Calculated properties

Within r²SCAN, a dilute Sn solute in W24Mo7Sn [Fm-3m] (remark: with the Sn on W) is found to have a dopant heat of solution ΔH$_{sol}$ of 1.33 eV, a dopant solution energy at the solubility limit of 1.33 eV, a dopant relaxation volume of 3.6 Å3 and a binding energy E$_{bind}$ between a dopant atom and a vacancy of 0.75 eV.